DFT results

A (100) slab of Mg1 Sc1 Zr1 (I4mm, #107) (film thickness 8.0 Å) was studied in PBEsol, where its workfunction equals 3.22 eV.
Within PBEsol, a (11-20) slab of As1 Bi1 Hf4 P2 (P-6m2, #187) (film thickness 5.6 Å) is found to have a workfunction of 4.12 eV.
A (001) slab of Mn1 Sc2 Si2 Ti1 (P-4m2, #115) (film thickness 7.0 Å) was studied in MS0 (remark: doubtful), where its workfunction equals 2.67 eV.
A (110) slab of Cr1 Ir1 (P4/mmm, #123) (film thickness 16.8 Å) was studied in PBEsol (remark: doubtful), where its workfunction equals 5.00 eV.
The (100) surface of Ti2Zn5Si (Pbam) (13.7 Å film) was studied in HLE17, where its workfunction equals 3.80 eV.
A (010) slab of Si4 Ti3 Zr2 (P21/c, #14) (film thickness 13.5 Å) was studied in LDA, where its workfunction equals 3.11 eV.
A (010) slab of Co2 Fe2 Mn1 (Fmmm, #69) (film thickness 7.9 Å) was studied in PBEsol (remark: doubtful), where its workfunction equals 5.02 eV.
Within HSE06, the (10-10) surface of Fe6Ge2P (P-62m) (10.9 Å film) is found to have a workfunction of 4.55 eV.
A slab model of the (001) surface of Co1 Pt1 (about 7 Å thick, with rhodium in place of the outermost platinum) was studied in HSE06, where its workfunction equals 4.50 eV.
A (100) slab of Ge3 Rh5 (Pbam, #55) (film thickness 13.5 Å) was studied in PBEsol, where its workfunction equals 4.58 eV.
Within r2SCAN-L, a (101) slab of Ga4 Sc1 Ta2 (I4/mmm, #139) (film thickness 12.6 Å) is found to have a workfunction of 4.47 eV.
A (10-10) slab of Al1 Ga2 Rh4 Y1 (R-3m, #166) (film thickness 5.0 Å) was studied in HSE12s, where its workfunction equals 3.88 eV.
Within PBEsol, the (100) surface of Fe2TlS2 (I4/mmm) (3.6 Å film) is found to have a workfunction of 4.61 eV.
A substitutional Br impurity at the Se site (site 1 of 6) in a sheet of Mo4 S4 Se6 W1 (1 of 12 replaced) was studied in HISS (remark: doubtful), where its workfunction equals 4.70 eV.
A (110) slab of Cu1 Hf1 Ti1 (P4/nmm, #129) (film thickness 8.6 Å) was studied in HSE06, where its workfunction equals 4.08 eV.
Within HISS, a (010) slab of N6 Ta1 Ti2 Zr3 (C2/m, #12) (film thickness 9.4 Å) is found to have a workfunction of 2.43 eV.
A (11-20) slab of Al1 C1 Cr2 (R3m, #160) (film thickness 5.6 Å) was studied in r2SCAN (remark: doubtful), where its workfunction equals 4.07 eV.
A slab model of the (110) surface of Au1 Mg1 Sr2 (film thickness ~8 Å, plane indexed on the ordered lattice, Pt replacing the outermost Au atoms) was studied in PBEsol, where its workfunction equals 2.67 eV.
Within PBEsol, a (001) slab of Co1 Si1 Zr1 (Pnma, #62) (film thickness 10.6 Å) is found to have a workfunction of 3.54 eV.
Within r2SCAN, Sc substituting for W in a sheet of WSe2 (14.3% Sc) is found to have a workfunction of 5.36 eV.
Within N12, a slab model of the (10-10) surface of Al1 Ga2 Zr6 (film thickness ~13 Å, plane indexed on the ordered lattice, Zn replacing the outermost Ga atoms) is found to have a workfunction of 3.34 eV.
Within PBEsol, a (100) slab of Pd1 Ti1 Zr1 (I4mm, #107) (film thickness 7.9 Å) is found to have a workfunction of 3.85 eV.
Within SOGGA, a (001) slab of Co1 Ge2 Y1 (Cmcm, #63) (film thickness 8.2 Å) is found to have a workfunction of 4.23 eV.
Within r2SCAN, a (10-10) slab of B6 Sc2 Ti1 (P6/mmm, #191) (film thickness 18.5 Å) is found to have a workfunction of 3.62 eV.
Within r2SCAN, a (100) slab of Mo1 Nb5 Ti2 (I4/mmm, #139) (film thickness 6.8 Å) is found to have a workfunction of 4.65 eV.
Within SOGGA, the (010) surface of Mo2Co3Si4 (Imm2) (11.6 Å film) is found to have a workfunction of 4.60 eV.
Within BLYP, a (11-20) slab of Au1 Cu5 Sn6 (P-31m, #162) (film thickness 10.8 Å) is found to have a workfunction of 3.85 eV.
Within optB88-vdW, a (10-11) slab of Ni8 Ta5 (R-3m, #166) (film thickness 12.2 Å) is found to have a workfunction of 4.18 eV.
Within HSE06, a slab model of the (001) surface of N3 Sc2 Zr1 (t_film ≈ 10 Å, surface ∥ parent {110}_cubic) is found to have a workfunction of 2.11 eV.
The (110) surface of HfTi2AlN (Cmcm) (6.0 Å film) was studied in PBEsol, where its workfunction equals 3.57 eV.
The (001) surface of CoPd2 (I4/mmm) (22.2 Å film) was studied in HSE06, where its workfunction equals 4.73 eV.
Within v2-sregTM, the (110) surface of Mg2Y3In (P4/mmm) (10.6 Å film) is found to have a workfunction of 3.81 eV.